Computed values

formula	space group	case	theory	vacuum work function [eV]
CoBe2Si (cobalt beryllium silicide)	Fm-3m, no. 225	(211)-oriented surface, no spin	DFT (r2SCAN)	4.81
SrNi5P3	Cmcm	(130) surface, no spin	DFT (r2SCAN)	3.88
VCr2C	Cmcm	(010) surface, no spin	DFT (r2SCAN)	4.54
Ti2Mn2FeAl	Cmcm	(001) surface	DFT (r2SCAN)	3.88
intermetallic VFe	I4/mcm, no. 140	(102)-oriented surface	DFT-PBEsol	4.37
intermetallic YCoAl4	Pmma, no. 51	(101)-oriented surface, no spin	DFT (r2SCAN)	3.85
Fe2MoAl	Fm-3m	(311) surface	DFT (r2SCAN)	4.06
YMn4C4	I4/m	(121) surface	DFT (r2SCAN)	3.95
intermetallic TiMn8Ir5	Cmmm, no. 65	(010)-oriented surface	DFT (r2SCAN)	4.54
chromium monoarsenide	P4/nmm, no. 129	(001)-oriented surface	DFT (r2SCAN)	5.13
MoSi	P213	(100) surface	DFT (r2SCAN)	4.15
Pd15P2	R-3	(20-25) surface	DFT (r2SCAN)	5.01
FeCr3O8 (iron chromium oxide)	Cmmm, no. 65	(332)-oriented surface	DFT (r2SCAN)	6.64
ScV2Pd4Sb4 (scandium vanadium palladium antimonide)	I-42m, no. 121	(100)-oriented surface	DFT (r2SCAN)	4.40
CoPdSi (cobalt palladium silicide)	P-62m, no. 189	(10-10)-oriented surface	DFT (r2SCAN)	4.74
BaCrS2	P4/nmm	(001) surface	DFT (r2SCAN)	3.06